Calculations on LiCa2Ga in Fm-3m, no. 225 with PBE+D3(BJ) yield a bulk modulus K of 31 GPa.